HSE06 run on Ir5Ni (P-6m2, no. 187) finished: theoretical energy band gap = 0.00 eV
PBEsol run on ordered Ga0.25Al0.75As0.75Sb0.25 (P3m1, no. 156) finished: K0 = 65 GPa
r2SCAN run on CdHg2STe2 (Cm, no. 8) (remark: without LO-TO splitting) finished: top zone-centre optical mode = 257 cm^-1
GW (G₀W₀@HSE06) run on Cl6Rb2Ti (P-3m1, no. 164) finished: theoretical energy band gap = 5.04 eV
PBEsol run on CuIr3 (P4/mmm, no. 123) finished: min. optical phonon freq. at Γ (imag. as negative) = 110.3 cm^-1, phonon-limited in-plane resistivity ρab at 300 K = 5.534 micro-ohm cm, e-ph resistivity at 300 K (I ∥ c) = 6.482 micro-ohm cm, electron-phonon coupling parameter = 0.230, electron mean free path λ (300 K) = 11.83 nm
PBEsol run on ordered Cd0.75Hg0.25S0.5Se0.5 (R3m, no. 160) finished: formation enthalpy = -0.50 eV per atom
HSEsol run on RuSi (Pnma) finished: electronic DOS in a window of about ±0.4 eV centered on the Fermi energy = 0.446 states/eV per atom
r2SCAN+rVV10 run on Pd2PtSe6 (R-3, no. 148) finished: mean atomic volume = 20.2 Å^3/atom
PBEsol run on AlO3V (R-3, no. 148) finished: net magnetic moment μ = 0.40 Bohr magnetons per atom
HSE06 run on AgHfNb (P4/nmm, no. 129) finished: formation enthalpy = -0.07 eV per atom
WC run on AuRbS2 (P4/mbm, no. 127) finished: formation enthalpy = -0.65 eV per atom
HSE06 run on Cu3O (P-31m), at 3 GPa finished: mean atomic volume = 10.8 Å^3/atom
HSE06+D3 run on ClGeH3 (Cmc2_1, no. 36), at 3 GPa (remark: without LO-TO splitting) finished: top zone-centre optical mode = 2270 cm^-1
SOGGA run on L12 Co3Ti (Pm-3m, no. 221), +1.5% biaxial strain in the (001) plane, other dimensions held finished: net magnetic moment μ = 0.66 Bohr magnetons per atom
SG4 run on Al6CuLa (P4/mmm, no. 123) finished: mean atomic volume = 18.9 Å^3/atom
r2SCAN+D4 run on BaMgP2Sr (Cm, no. 8) finished: conduction-band effective mass = 0.43 mₑ
PBEsol run on MnTi3 (Immm, no. 71) finished: electronic DOS in a window of about ±0.2 eV centered on the Fermi energy = 0.940 states/eV per atom, mean carrier speed at the Fermi energy = 2.720 10⁵ m/s, modulus of rigidity (Hill average) = 67.35 GPa, Young's modulus (Voigt–Reuss–Hill average) = 174.9 GPa, Poisson's ratio from the Hill-averaged bulk and shear moduli = 0.298, longitudinal sound speed in the polycrystalline material = 6.464 km/s
MEAM (force field) run on Pd3Cu5 (Cmmm), +0.8% uniaxial strain along [001] finished: mean atomic volume = 12.4 Å^3/atom
MACE-MPA-0 (machine-learned potential) run on Sr4La2AlInO2 (I4/mmm) finished: elastic constant C44 = 39.58 GPa, Poisson's ratio from the Hill-averaged bulk and shear moduli = 0.214, longitudinal sound speed in the polycrystalline material = 4.267 km/s, shear sound speed (polycrystalline) = 2.572 km/s, Debye temperature from elastic constants = 283.1 K
PBEsol run on Hf2N2Ta (R3m, no. 160) finished: phonon-limited in-plane resistivity ρab at 300 K = 70.92 micro-ohm cm, e-ph resistivity at 300 K (I ∥ c) = 77.04 micro-ohm cm, electron-phonon coupling parameter = 0.535, electron mean free path λ (300 K) = 3.857 nm
LDA (VWN) run on Fe3MoSi2 (P4/mmm, no. 123), +0.8% uniaxial strain along [001] finished: theoretical energy band gap = 0.00 eV
PBEsol run on GeTe2 (P-3m1) finished: mean atomic volume = 26.7 Å^3/atom
MS1 run on Rh3MgIn2 (P-3m1) finished: mean atomic volume = 15.8 Å^3/atom
rVV10 run on Br2ISc (C2/m, no. 12), on the lattice of TlBr2I finished: min. optical phonon freq. at Γ (imag. as negative) = -148.3 cm^-1